## SmTl [Pm-3m]
PBEsol, quasi-harmonic to first order results
mean linear CTE (300–1000 K, PBEsol): 15.9 ppm/°C
mean linear thermal expansivity at 300 K calculated with the PBEsol functional: 15.5 ppm/°C
average Grüneisen parameter at 300 K (PBEsol): 1.86

## HfAl4C4 [P-3m1]
PBEsol, quasi-harmonic to first order results
mean linear CTE (300–1000 K, PBEsol): 7.5 ppm/°C
mean linear thermal expansivity at 300 K calculated with the PBEsol functional: 5.8 ppm/°C
average Grüneisen parameter at 300 K (PBEsol): 1.26
αV BT (300 K, PBEsol): 3.13 MPa/K

## HoP [Fm-3m]
PBEsol, quasi-harmonic to first order results
mean linear CTE (300–1000 K, PBEsol): 9.4 ppm/°C
mean linear thermal expansivity at 300 K calculated with the PBEsol functional: 8.9 ppm/°C
average Grüneisen parameter at 300 K (PBEsol): 1.41

## filled skutterudite ThPt4Ge12
PBEsol, quasi-harmonic to first order results
mean linear CTE (300–1000 K, PBEsol): 10.1 ppm/°C
mean linear thermal expansivity at 300 K calculated with the PBEsol functional: 9.7 ppm/°C
average Grüneisen parameter at 300 K (PBEsol): 1.68
αV BT (300 K, PBEsol): 3.58 MPa/K

## Mg2Rh5GaB2 [P4/mbm]
PBEsol, quasi-harmonic to first order results
mean linear CTE (300–1000 K, PBEsol): 10.0 ppm/°C
mean linear thermal expansivity at 300 K calculated with the PBEsol functional: 9.1 ppm/°C
average Grüneisen parameter at 300 K (PBEsol): 1.86
αV BT (300 K, PBEsol): 5.37 MPa/K

## LaOs4Sb12 [Im-3]
PBEsol, quasi-harmonic to first order results
mean linear CTE (300–1000 K, PBEsol): 8.5 ppm/°C
mean linear thermal expansivity at 300 K calculated with the PBEsol functional: 8.2 ppm/°C
average Grüneisen parameter at 300 K (PBEsol): 1.61
αV BT (300 K, PBEsol): 2.72 MPa/K

## Tb2NiAsP [P6_3/mmc]
PBEsol, quasi-harmonic to first order results
mean linear CTE (300–1000 K, PBEsol): 9.5 ppm/°C
mean linear thermal expansivity at 300 K calculated with the PBEsol functional: 9.0 ppm/°C
average Grüneisen parameter at 300 K (PBEsol): 1.47
αV BT (300 K, PBEsol): 2.98 MPa/K

## LaRe2Si2 [Imma]
PBEsol, quasi-harmonic to first order results
mean linear CTE (300–1000 K, PBEsol): 6.6 ppm/°C
mean linear thermal expansivity at 300 K calculated with the PBEsol functional: 6.1 ppm/°C
average Grüneisen parameter at 300 K (PBEsol): 1.29

## YPdGe [Imm2]
PBEsol, quasi-harmonic to first order results
mean linear CTE (300–1000 K, PBEsol): 12.1 ppm/°C
mean linear thermal expansivity at 300 K calculated with the PBEsol functional: 11.7 ppm/°C
average Grüneisen parameter at 300 K (PBEsol): 1.87
αV BT (300 K, PBEsol): 3.96 MPa/K

## CaPd3P [Aea2]
PBEsol, quasi-harmonic to first order results
mean linear CTE (300–1000 K, PBEsol): 12.5 ppm/°C
mean linear thermal expansivity at 300 K calculated with the PBEsol functional: 11.9 ppm/°C
average Grüneisen parameter at 300 K (PBEsol): 1.80
αV BT (300 K, PBEsol): 4.02 MPa/K

## Sm2O2(CN2) [P-3m1]
PBEsol, quasi-harmonic to first order results
mean linear CTE (300–1000 K, PBEsol): 8.9 ppm/°C
mean linear thermal expansivity at 300 K calculated with the PBEsol functional: 7.9 ppm/°C
average Grüneisen parameter at 300 K (PBEsol): 1.38

## Mg2Ir5SiB2 [P4/mbm]
PBEsol, quasi-harmonic to first order results
mean linear CTE (300–1000 K, PBEsol): 8.5 ppm/°C
mean linear thermal expansivity at 300 K calculated with the PBEsol functional: 7.7 ppm/°C
average Grüneisen parameter at 300 K (PBEsol): 2.05
αV BT (300 K, PBEsol): 5.81 MPa/K

## HoRu2P2 [I4/mmm]
PBEsol, quasi-harmonic to first order results
mean linear CTE (300–1000 K, PBEsol): 8.8 ppm/°C
mean linear thermal expansivity at 300 K calculated with the PBEsol functional: 8.1 ppm/°C
average Grüneisen parameter at 300 K (PBEsol): 1.83

## Hf3AlN [Cmcm]
PBEsol, quasi-harmonic to first order results
mean linear CTE (300–1000 K, PBEsol): 7.5 ppm/°C
mean linear thermal expansivity at 300 K calculated with the PBEsol functional: 6.8 ppm/°C
average Grüneisen parameter at 300 K (PBEsol): 1.43

## DyTl [Pm-3m]
PBEsol, quasi-harmonic to first order results
mean linear CTE (300–1000 K, PBEsol): 17.5 ppm/°C
mean linear thermal expansivity at 300 K calculated with the PBEsol functional: 17.0 ppm/°C
average Grüneisen parameter at 300 K (PBEsol): 1.99
αV BT (300 K, PBEsol): 3.20 MPa/K

## TmRh2P2 [P-3m1]
PBEsol, quasi-harmonic to first order results
mean linear CTE (300–1000 K, PBEsol): 8.6 ppm/°C
mean linear thermal expansivity at 300 K calculated with the PBEsol functional: 7.9 ppm/°C
average Grüneisen parameter at 300 K (PBEsol): 1.60
αV BT (300 K, PBEsol): 3.69 MPa/K

## Ho2O2(CN2) [P-3m1]
PBEsol, quasi-harmonic to first order results
mean linear CTE (300–1000 K, PBEsol): 8.9 ppm/°C
mean linear thermal expansivity at 300 K calculated with the PBEsol functional: 7.9 ppm/°C
average Grüneisen parameter at 300 K (PBEsol): 1.40

## Mg4Rh7As6 [Im-3m]
PBEsol, quasi-harmonic to first order results
mean linear CTE (300–1000 K, PBEsol): 11.5 ppm/°C
mean linear thermal expansivity at 300 K calculated with the PBEsol functional: 10.8 ppm/°C
average Grüneisen parameter at 300 K (PBEsol): 1.91
αV BT (300 K, PBEsol): 4.85 MPa/K

## Nd2SbTe [P4/mmm]
PBEsol, quasi-harmonic to first order results
mean linear CTE (300–1000 K, PBEsol): 11.1 ppm/°C
mean linear thermal expansivity at 300 K calculated with the PBEsol functional: 10.8 ppm/°C
average Grüneisen parameter at 300 K (PBEsol): 1.57
αV BT (300 K, PBEsol): 2.06 MPa/K

## KTh2Te6 [Amm2]
PBEsol, quasi-harmonic to first order results
mean linear CTE (300–1000 K, PBEsol): 18.0 ppm/°C
mean linear thermal expansivity at 300 K calculated with the PBEsol functional: 17.8 ppm/°C
average Grüneisen parameter at 300 K (PBEsol): 1.22

## Ho2SbTe [P-6m2]
PBEsol, quasi-harmonic to first order results
mean linear CTE (300–1000 K, PBEsol): 10.0 ppm/°C
mean linear thermal expansivity at 300 K calculated with the PBEsol functional: 9.8 ppm/°C
average Grüneisen parameter at 300 K (PBEsol): 1.34
αV BT (300 K, PBEsol): 1.92 MPa/K